Calculated properties

Measurements on undoped SiC (4H, P63mc) find a band gap of 3.26 eV (indirect). At the HSEsol level, a neutral C vacancy (site 1 of 2) in 4H-SiC (space group P63mc) (32-atom cell) shows a calculated widest gap near the Fermi level of 1.337 eV and a calculated gap between filled and empty levels of 0.195 eV.